compound, symmetry, case, functional, result
Sr2TiSnO6, "Fm-3m, cubic", (110) in-plane biaxial strain of +0.5%, GGA-PBE, V/N 13 Å³/atom
InBP2, "P-4m2, tetragonal", -, PET-OMat-S (machine-learned potential), formation energy per atom 0.1 eV/atom